First-principles data

We ran GGA-PBEsol on YLuCr2O8 [I-4m2] (spins ferromagnetic) and found that its formation enthalpy is -2.64 eV/atom.